DFT-r2SCAN run on FeHoC₂ [Amm2] finished: bulk resistivity times mean free path along the axis where the product is largest = 26.9 ×10⁻¹⁶ Ω m²
DFT-r2SCAN run on PtLaSr [P4/mmm] finished: distance between the nearest lanthanum and platinum atoms = 2.94 Å, distance between the nearest strontium and platinum atoms = 3.09 Å
DFT-r2SCAN run on Pu₂Cs₂F₇ [Cmmm] finished: volume per atom = 21.5 Å³/atom
r²SCAN+rVV10 run on C₁₄H₁₂CdN₈S₂ [P1̄] finished: effective mass of holes at 4° to the a-axis = 19 mₑ
DFT-r2SCAN run on LuAuSn [F-43m] finished: bulk elastic modulus = 96 GPa
DFT-r2SCAN run on CrBaSeO₆ [C2] finished: average on-site plus induced spin moment μ_s per Cr = 2 μ_B
DFT-r2SCAN run on ZnPdHf₂ [P4/mmm] finished: density of states at the Fermi level with spin-orbit coupling = 0.80 per eV per atom
r²SCAN+rVV10 run on Rb2MgPa2Se6 [C2/m] finished: absolute local spin moment on Pa including SOC = 0.89 μ_B